Our DFT code (r2SCAN) predicts that GaAs, doped with 10^16.4 cm⁻³ Be, grown at 500 °C with anion share 0.7 and 10^−1 bar of hydrogen, annealed at 400 °C (remark: in holes, at the solubility limit) has a log10 of the doping limit per cm³ of 20.14.

VASP (PBEsol with hybrid band edges) gives aluminum-doped 4H-SiC with a doping concentration of 10^19.6 cm⁻³, annealed at 1200 °C after growth at 1800 °C, an anion share of 1 and a hydrogen pressure of 10^−1 bar (remark: hydrogen from H2 or its compound with the anion, whichever gives it the lower chemical potential; in holes, at the solubility limit) a log10 of the doping limit per cm³ of 17.36.